Calculations on TiO2 (anatase) (101) surface, clean before treatment, with O loss of 0.9 atoms/nm² compensated by 2 Cl per lost O (periodic surface cell, 1.16 nm² in area) with r2SCAN+rVV10 yield a Q_Bader (mean) of added Cl bound to 2 Ti of -0.60 e and a mean bonded Cl-Ti interatomic distance, added Cl attached to 2 Ti of 2.466 Å. Calculations on hydroxylated monoclinic HfO2(001), with 7.6 bridging OH per nm², after replacing 7.6 OH per nm² by Cl (periodic surface cell, 1.05 nm² in area) with r2SCAN+rVV10 yield a Q_Bader (mean) of added Cl bound to 2 Hf of -0.68 e and a mean bonded Cl-Hf interatomic distance, added Cl attached to 2 Hf of 2.618 Å. With r2SCAN+rVV10, we obtain for Cu(111) + 1.5 Br/nm² (adsorbed on the bare surface) (periodic surface cell, 0.66 nm² in area) a mean QTAIM charge of added bromine bonded to 3 neighbouring Cu in an fcc hollow of -0.45 e and a mean bond length d_Br–Cu of an fcc-site Br adatom bonded to 3 Cu of 2.490 Å. Calculations on initially bare monoclinic ZrO2(-111), after adsorbing 3.0 HCl per nm² (1.33 nm² cell) with r2SCAN+rVV10 yield a Q_Bader (mean) of added H bound to 1 O of 0.61 e and a mean bonded H-O interatomic distance, added H attached to 1 O of 0.971 Å.